Formula; Case; Theory; Remark; Core-level Si 2p3/2 binding-energy shift (relative to Si bonded to 3 Cl and Si in gaseous Si2Cl6) [eV]; Initial-state part of the Si 2p3/2 shift (relative to Si bonded to 3 Cl and Si in gaseous Si2Cl6) [eV]; Final-state (screening) part of the Si 2p3/2 shift (relative to Si bonded to 3 Cl and Si in gaseous Si2Cl6) [eV]
OH-terminated amorphous SiO2 (4.1 OH nm⁻²); "Si atom (in Cl4HOSi2; bonded to 3 Cl and Si) of the adsorbed product of the step O-Si(SiCl3)Cl2* + H2O → O-Si(SiCl3)Cl(OH)* + HCl (earlier: Si2Cl6 binds at O-H and loses Cl as HCl; SiCl3 = trichlorosilyl), at a coverage of 0.69/nm²"; r²SCAN ΔSCF on r²SCAN+rVV10 geometries; "not checked against measurements; one small patch, and a learned potential made the glass; the surface is metastable, as it has a lower form; the product may have lower forms"; -0.66; -0.17; -0.49